First-principles data

HSE run on BaGa2O4 (barium gallate) in P6_3 finished: computed smallest valence-to-conduction band separation at the same k-point = 4.88 eV